Calculated properties

Compound	Symmetry	System	Method	Remark	Result
H2O* on Rh(111) at an acac precoverage of 1.9 nm⁻²	-	1.57 nm² cell, acac: acetylacetonate	rev-vdW-DF2	-	net Bader charge on the adsorbate 0.07 e; work function change on adsorption -0.10 eV; highest harmonic wavenumber of the adsorbate 3611 cm-1
cubic Y2O3	Ia-3	Al on Y's site next to Hf on Y's site, in its lowest form at each charge	DFT-HSE06	not checked against measurements	change in formation energy at a hydrostatic volume change of -1.5% (charge +1, Fermi level at the valence band top) -230 meV; change in formation energy at a hydrostatic volume change of +1.5% (charge +1, Fermi level at the valence band top) 213 meV; change in formation energy at -2% biaxial strain in the (001) plane in the most favourable orientation (charge +1, Fermi level at the valence band top) -329 meV; change in formation energy at +2% biaxial strain in the (001) plane in the most favourable orientation (charge +1, Fermi level at the valence band top) 286 meV; change in formation energy at -1% strain under uniaxial stress along [110] in the most favourable orientation (charge +1, Fermi level at the valence band top) -120 meV; change in formation energy at +1% strain under uniaxial stress along [110] in the most favourable orientation (charge +1, Fermi level at the valence band top) -16 meV
V_Ga near the SiO2/GaN(1-100) interface	-	4.3 Å into the GaN from interface 2, at a site bonded to 4 N	DFT-HSE06	one site in one model	net spin moment (charge state -1) 2 μB; shortest distance across the vacancy, N-N (charge state -1) 3.46 Å; largest Hirshfeld spin of one atom, on N (charge state -1) 0.76 μB
bare monoclinic HfO2(-111)	-	surface O atom (bonded to 2 Hf, and to Si of the adsorbate; 0.1 Å above the adsorbate-free surface's top heavy atom) beside reacted SiMe3F (split into C3H9Si (on O) and F (on Hf)), coverage 0.76 per nm²	r2SCAN on r2SCAN+rVV10 geometries	other products may be lower	Bader charge of O (ground state) -1.49 e; Bader charge of O (with the core hole, counting its charge) -0.88 e
SiH3 adsorbed on Si-terminated IrSi(011) (axes b < a < c) precovered with 2.5 CH2CHCH2 per nm²	-	1.57 nm² cell	rev-vdW-DF2	-	net Bader charge on the adsorbate 0.51 e; work function change on adsorption -0.01 eV; highest harmonic wavenumber of the adsorbate 2106 cm-1
2H-WS2 (space group P63/mmc) with C replacing 2.08% of the S atoms (7.7×10²⁰ cm⁻³)	-	bulk layered crystal, periodic array of neutral dopants, at the undoped r2SCAN+rVV10 lattice, no spin-orbit coupling	r2SCAN on r2SCAN+rVV10 geometries	not checked against measurements; the valence band edge is ill-defined	shift on doping of the lowest level into which the valence band edge splits -0.274 eV; spectral weight of the lowest level into which the valence band edge splits 60 %; shift on doping of the second-lowest level into which the valence band edge splits 0.477 eV; spectral weight of the second-lowest level into which the valence band edge splits 35 %
amorphous In-Ga-O with In:Ga = 1:2	-	Ga atom (bonded to 4 O; 3.16 Å from the defect) at interstitial H (charge -1; as H on metal; nearest metals In at 1.9 Å, In at 2.0 Å, Ga at 3.2 Å, Ga at 3.2 Å and In at 3.5 Å)	LAK on r2SCAN geometries	such values missed their lab check; a learned potential made the glass; usually not the lowest form at this charge; includes a lasting rearrangement of the glass; the sign means little, as η is near 1	quadrupole coupling C_Q of ⁷¹Ga -13.6 MHz
anatase-type TiO2 with Ti-site co-doping by 2 La and 1 W per 8 formula units	-	lowest arrangement found, stress-free, space group P1, the ideal anatase cell's axes a ≤ b	PBEsol on r2SCAN+rVV10 geometries	this method missed its lab check; the anatase cell is probably only metastable; the anatase cell is partly reconstructed	optical permittivity along b 4.94